Calculated properties

amorphous Ga-Zn oxide (Ga:Zn = 1:1), Ga atom (neighbours O at 1.82, 1.84, 1.90 and 1.95 Å; nearest metal Ga at 3.06 Å; 2.1 Å from the defect) at an O vacancy (charge +2; the missing O was bonded to 2 Ga and 1 Zn; nearest metals Zn at 2.1 Å, Ga at 2.1 Å, Ga at 2.5 Å, Ga at 3.1 Å and Ga at 3.7 Å) by r2SCAN meta-GGA (remark: not checked against measurements; a learned potential made the glass; includes a lasting rearrangement of the glass; without the cell's charged background, about 0.2 eV higher per unit of positive charge; with the core hole its sign may differ) → Ga 1s binding energy shift in the initial-state approximation, relative to the Ga mean in the pristine film 0.68 eV, initial-state gallium 1s core-electron binding energy minus that of the same atom without the defect 0.62 eV
zinc-blende GaP [F-43m], Ga on P's site, net spin 3 μB at charge +1 and 2 μB at charge 0 by r2SCAN meta-GGA (remark: the spin is unsure; this method missed its lab check) → (0/+) defect level above the top of the valence band 0.19 eV, (0/+) defect level below the bottom of the conduction band 1.66 eV
C [Fd-3m], oxygen on a lattice site neighboring boron on a lattice site, charge -2, spin 1/2, about C1 symmetry, nucleus: C with 4 C at 1.53 to 1.55 Å, 2.33 Å from the atom with the most spin, the lower in isotropic coupling's size of 2 such by r2SCAN on HSE06 geometries (remark: in a test radical the isotropic part was over 25% off the all-electron value) → isotropic ¹³C hyperfine coupling constant 43.6 MHz, axial component b of the carbon-13 hyperfine tensor (A∥ = a + 2b) 3.48 MHz
Hf0.25Zr0.75O2 (polar orthorhombic Pca2₁) doped with Al on 6.25% of the cation sublattice and charge-balanced by vacancies on 1.56% of O sites, zero stress, single Zr23Hf7Al2O63 SQS, single domain, axis 1 ∥ long axis, axis 3 ∥ P (fluorite reference) by DFT-LDA (remark: not checked against measurements; functionals disagree widely) → piezoelectric coefficient e33 -1.69 C m⁻²
Si diffusion along the Σ5 (210)[001] symmetric tilt grain boundary in fcc Ir by r2SCAN meta-GGA (remark: this method missed its lab check) → [001] diffusion activation energy, migration plus any defect formation 2.28 eV, [1-20] diffusion activation energy, migration plus any defect formation 2.65 eV, change in diffusion activation energy from bulk to boundary (direction of lowest activation energy) -0.93 eV, activation energy of the triple product sδD_gb minus that of bulk diffusion (easiest direction) -2.21 eV
beta-Ga2O3 [C2/m], C on O's site next to Ti on Ga's site, charge -1, on the O site with 4 Ga at 1.87 to 2.07 Å and the Ga site with 6 O at 1.94 to 2.07 Å, atom: Ga with 5 O at 1.94 to 2.35 Å and 1 C at 1.95 Å, 2.0 Å from the defect by HSE06 ΔSCF on r2SCAN geometries (remark: such values missed their lab check, which had only other elements) → Ga 2p binding energy shift with respect to the corresponding site in the pristine bulk -1.01 eV, Ga 2p core-level binding energy shift relative to the average over Ga sites in the perfect crystal -1.05 eV
MFM capacitor at 0 V (ferroelectric: tetragonal P4mm KNbO3 (001), both electrodes: V (001)), 16 cation planes thick, ending in NbO2 below and KO above, bcc V strained to fit the film, abrupt single-domain model by r2SCAN+rVV10 (remark: not checked against measurements) → principal strain ε_min of the electrode constrained to the film lattice (negative if compressive) -5.8 %, highest eigenvalue of the in-plane strain tensor of the electrode matched to the film (tension positive) -5.8 %
monolayer MoTe2 with an adsorbed Ti_2 cluster, lowest-energy geometry found, no chemical reaction with the support by r2SCAN+rVV10 (remark: this method missed its lab check; its magnetic state differs between methods) → energy gain per atom on clustering of isolated adatoms (positive if clustering is favourable) 0.39 eV, single-atom removal energy, referenced to an isolated adatom on the surface 0.78 eV, energy per metal atom referenced to the bulk phase of the metal 2.67 eV, cohesive energy per atom of the adsorbed cluster, including its bonding to the surface, vs. free atoms (positive = bound) 2.21 eV
ZnO, zinc-site lithium neighboring zinc-site copper, charge 0, spin 1, about Cs symmetry, nucleus: Zn with 4 O at 1.95 to 2.04 Å, 3.23 Å from the atom with the most spin, mean of 2 alike by DD-PBE0 on HSE06 geometries (remark: the isotropic part lacks core polarization) → a_iso(⁶⁷Zn) -3.45 MHz, axial component (A∥ − A_iso)/2 of the ⁶⁷Zn hyperfine tensor -0.50 MHz
polar Pca2_1 HfO2(001) slab between the (110) faces of two tungsten electrodes shorted together, 8 cation planes thick, bcc W strained to fit the film, abrupt single-domain model, polarization counted from cubic fluorite, with 1/2 O removed and 1/2 N added for each outermost cation at its top interface, polarized away from the top interface, planes counted from the interface that the polarization points away from by r2SCAN+rVV10 (remark: not checked against measurements) → mean cation Bader charge q_Bader in cation plane 1 2.44 e, mean cation Bader charge q_Bader in cation plane 2 2.65 e, mean cation Bader charge q_Bader in cation plane 3 2.65 e, mean cation Bader charge q_Bader in cation plane 4 2.65 e, mean cation Bader charge q_Bader in cation plane 5 2.66 e, mean cation Bader charge q_Bader in cation plane 6 2.66 e
amorphous Si2N2O surface bearing 1.7 NH2, 3.4 OH and 3.4 NH nm⁻², O atom (bonded to C and Hf; accepting an H bond from N; one of 4 alike) of intact adsorbed Hf(OMe)4, adsorbed at an areal density of 0.85/nm² by r2SCAN on r2SCAN+rVV10 geometries (remark: one small patch, and a learned potential made the glass; the surface is metastable, as it has a lower form) → ground-state QTAIM charge of O -1.23 e, Bader charge on O in the core-hole state, including the charge of the hole -0.70 e, increase in the adsorbate's Bader electron population with the core hole (an overestimate of the charge transfer) 0.09, spread of the O 1s initial-state shifts across like atoms (highest minus lowest) 0.33 eV
uncovered (0001) face of cobalt, C atom (bonded to 3 H and C) of intact adsorbed BuNH2, adsorbed at an areal density of 1.19/nm² by r2SCAN ΔSCF on r2SCAN+rVV10 geometries (remark: not checked against measurements) → initial-state part of the C 1s shift (relative to C bonded to 3 H and C in gaseous BuNH2, after adding the adsorbate-free surface's work function) 1.08 eV
amorphous InGaZnO4 (cooled at 270 K/ps), In atom (neighbours O at 2.07, 2.13, 2.16, 2.21, 2.33 and 2.34 Å; nearest metal In at 3.03 Å; 5.02 Å from the defect) at an O vacancy holding one H (charge 0; as H on metal; the missing O was bonded to 1 In, 1 Ga and 2 Zn; nearest metals Ga at 1.8 Å, Zn at 1.9 Å, Zn at 2.2 Å, In at 2.4 Å and Zn at 3.4 Å) by LAK on r2SCAN geometries (remark: a learned potential made the glass; it may ionize in a larger cell; this form is never the stable one in HSE06) → s-projected atomic spin population (PAW sphere) 0.002 electrons, p-orbital spin population in the atom's PAW sphere 0.000 electrons, local d spin magnetization in the PAW sphere 0.000 electrons
H interstitial defect near the SiO2–GaN(1-100) interface, 0.1 Å from interface 1 in a-SiO2, bonded to 1 O for q = +1 and to 1 Si for q = -1 by HSE06 hybrid DFT (remark: one site in one model; its depth differs with its charge; this method missed its lab check; includes rebonding) → ΔQ = (Σ mi ΔR_i²)^½ between charge states +1 and -1 11.6 amu^½ Å
cleavage of adsorbed cyclo[CH(SiI3)CHCHCHCH] into adsorbed cyclopentadienyl and adsorbed SiI3 on the Si-terminated Mo5Si3(110) surface by rev-vdW-DF2 (remark: not checked against measurements) → reaction energy for separately adsorbed reactants and products -0.73 eV
O vacancy near the interface of monoclinic ZrO2 with its (001) face on amorphous SiO2, 0.2 Å into the monoclinic ZrO2 from interface 1, total charge 0, reaction: the O vacancy + H2 → 2 H on its cations by r2SCAN meta-GGA (remark: one path at one site in one model; only H's modes are counted; not checked against measurements) → ZPE correction to the forward barrier (H) 0.055 eV, ΔE_ZPE‡ (forward, D) 0.039 eV, zero-point energy correction to the reverse barrier for hydrogen -0.056 eV, ΔE_ZPE,rev (D) -0.040 eV, ΔZPE of reaction for H 0.111 eV, difference in zero-point energy between products and reactants, with deuterium 0.078 eV
the intermediate in the aqueous cleavage of the In-As bond of In(OH)2(H2O)-AsH2 (a cluster model of InAs) by water, 2 further explicit waters, in pure water, hydrolysis; at this point: with the bond whole and no new group other than water on the metal by B3LYP-D4/C-PCM → In-As bond distance (bond to the leaving group) 2.817 angstrom
gas-phase dissociative ionization e⁻ + LaH(tBu)2 → La(tBu)2⁺ + H + 2 e⁻ by r2SCAN-D4//ωB97X-D3(BJ) (remark: not checked against measurements) → thermochemical threshold Eth(0 K) 7.34 eV
amorphous In-Ga-Zn-O (In:Ga:Zn = 1:4:1), O atom (bonded to 3 Ga; 3.54 Å from the defect) at an O vacancy (charge 0; the missing O was bonded to 3 Ga; nearest metals Ga at 1.2 Å, Ga at 1.7 Å, Ga at 3.0 Å, Zn at 3.1 Å and Ga at 3.5 Å) by LAK on r2SCAN geometries (remark: such values missed their lab check; a learned potential made the glass) → ¹⁷O NMR quadrupolar coupling parameter C_Q 4.91 MHz
gaseous AsMe2(OiPr), name: isopropoxydimethylarsine by CCSD(T)//ωB97X-D3(BJ) (remark: not checked against measurements; the ion is at best metastable) → adiabatic electron affinity -0.64 eV, anion VDE 0.89 eV
an extra Co atom in organosilicate glass (SiCOH) with one methyl group to three Si, charge +2, mean over cells' lowest sites by r2SCAN meta-GGA (remark: the glass is a bond-switching model) → Bader charge of Co 1.42 e, total magnetic moment 3 μ_B
amorphous In-Ga-Zn-O (In:Ga:Zn = 2:3:1), In atom (bonded to 5 O; 3.43 Å from the defect) at interstitial H (charge -1; as a hydroxyl; nearest metals Ga at 2.5 Å, In at 2.7 Å, In at 2.8 Å, In at 3.0 Å and Ga at 3.0 Å) by HSE06 on r2SCAN geometries (remark: such values missed their lab check, which had only other elements; a learned potential made the glass; it may ionize in a larger cell; metals trap two of the electrons, and in HSE06 such forms are almost never as stable as charge +1) → quadrupole coupling constant C_Q of ¹¹⁵In -219 MHz
the aqueous oxidation of the Ge-Ge bond of Ge(OGeH3)3-GeH3 (a cluster model of germanium under its native oxide) by peracetic acid, 3 further explicit waters, etchant at 1 mol/L, multistep oxidation by LC-ωPBE-D3(BJ)/SMD//B3LYP-D4 (remark: this method missed its lab check; the change with temperature is unreliable; B3LYP-D4 and ωB97M-V disagree, so the saddle may be misplaced; ωB97M-V's barriers for Ge and SiGe are far above those from measured etch rates) → per-bond log10 TST rate (rate in s⁻¹) for 1 M etchant at T = 80 °C -7.6
amorphous SiO2 slab with 4.1 Si-bound CH3 groups per nm² of surface, etch step (*O)2Si(CH3)2 + H2O(g) → (*O)2Si(CH3)(OH) + CH4(g) (H2O replacing CH3), central Si with r(Si–O) = 1.64, 1.65 Å and r(Si–C) = 1.84, 1.85 Å before reaction, scissile bond 1.85 Å, A_cell = 1.45 nm² by HSE06-D3(BJ)//r2SCAN+rVV10 with a CCSD(T) cluster correction (remark: not checked against measurements; one patch of a glass that a learned potential made; one site of one small amorphous model) → ΔE_ads prior to reaction (< 0 when bound) -0.39 eV
HfSiO4 [I41/amd], Ni on Si's site, in the growth that favours it most, with chemical potentials relative to the elements of -1.31 eV for Ni and -7.1 eV for Si by r2SCAN with HSE06 band edges (remark: not checked against measurements) → energy of formation for net charge +1 with the electron chemical potential at the VBM 1.89 eV, energy of formation for net charge 0 with the electron chemical potential at the VBM 2.94 eV, energy of formation for net charge -1 with the electron chemical potential at the VBM 4.78 eV, energy of formation for net charge -2 with the electron chemical potential at the VBM 8.62 eV, formation energy for EF in the middle of the band gap 1.15 eV
Ru [Fm-3m], under (111)[11-2] shear, all other stress components relaxed by RPBE → Cauchy shear stress at 1.4% shear strain 1.92 GPa, Cauchy shear stress at 3.5% shear strain 4.72 GPa, Cauchy shear stress at 7% shear strain 9.48 GPa
interstitial H atom in the vicinity of the a-La2O3/a-SiO2 interface, depth 5.5 Å in a-La2O3 from interface 1, q = +2: 1 La and 1 O neighbours, q = -1: 4 La neighbours, EF = E_VBM(a-La2O3), referenced to gas-phase H2 by r2SCAN meta-GGA (remark: one site in one model; the H stays a proton, with its electrons on the stack's own atoms; not checked against measurements) → formation energy, charge state 0 1.05 eV
amorphous In-Ga-Zn-O (In:Ga:Zn = 1:1:2), In atom (bonded to 5 O; 3.17 Å from the defect) at an O vacancy with one H 2.1 Å away (charge -1; as H on metal; the missing O was bonded to 2 Ga and 1 Zn; the metals nearest to the vacant site are Ga at 1.4 Å, Ga at 1.4 Å, Zn at 2.1 Å, In at 3.1 Å and Zn at 3.1 Å) by r2SCAN meta-GGA (remark: such values missed their lab check, which had only other elements; a learned potential made the glass; metals trap two of the electrons, and in HSE06 such forms are almost never as stable as charge +1; the sign means little, as η is near 1) → quadrupole coupling constant C_Q of ¹¹⁵In -198 MHz, η (EFG) 0.93
ordered Mg0.125Zn0.875Se [F-43m], magnesium-site calcium, atomically ordered alloy by DD-RSH-CAM → distance between Ca and its nearest neighbor Se in the +2 charge state 2.76 angstrom, off-center distance of the Ca dopant, charge state +2 1.94 angstrom, distance between Ca and its nearest neighbor Se in the 0 charge state 2.71 angstrom, off-center distance of the Ca dopant, charge state 0 0.02 angstrom
reaction Rh(CH2CHCH2)(CO)2* + H* → Rh(CO)2* + CH3CHCH2* on Rh(111) precovered with 9.9 H per nm², in-plane cell area 1.01 nm² by harmonic transition-state theory on optB88-vdW//rev-vdW-DF2 (remark: the same calculation in rev-vdW-DF2 missed its lab check on clean surfaces' barriers; the saddle has no imaginary mode on a rigid slab; the barrier may be too low, as DFT didn't follow the whole path; DFT didn't follow the whole path; the saddle is mainly another motion than the bond's breaking; may be too fast, as any rise to the separated fragments isn't counted) → log₁₀(k1/s⁻¹), forward step, per site with θ = 1 for each adsorbed reactant, T = 200 °C -2.3, log₁₀(k1/s⁻¹), forward step, per site with θ = 1 for each adsorbed reactant, T = 300 °C 0.5, log₁₀(k1/s⁻¹), forward step, per site with θ = 1 for each adsorbed reactant, T = 400 °C 2.5
2H-MoS2, sulfur-site oxygen neighboring molybdenum-site niobium, 2H polytype, at the measured lattice, charge -1, Cs symmetry, atom: the defect's O, with 2 Mo and 1 Nb as neighbours by r2SCAN meta-GGA → on-site force constant along the stiffest axis (all other atoms fixed) 15.7 eV/Å², on-site force constant along the intermediate principal axis (all other atoms fixed) 12.9 eV/Å², self-force constant along the softest principal axis with the rest of the lattice frozen 12.7 eV/Å²
GaAs, arsenic-site nitrogen neighboring a gallium-on-arsenic antisite, charge 0, spin 1, about Cs symmetry, nucleus: As with 4 Ga at 2.45 to 2.47 Å, 4.02 Å from the atom with the most spin, mean of 2 alike, the lower in isotropic coupling's size of 2 such by r2SCAN on HSE06 geometries (remark: the ground state is unsure; the isotropic part lacks core polarization; in a test radical the isotropic part was over 25% off the all-electron value) → isotropic hyperfine coupling to arsenic-75 24.4 MHz, axial component T of the As-75 hyperfine tensor (A∥ = a_iso + 2T) 7.88 MHz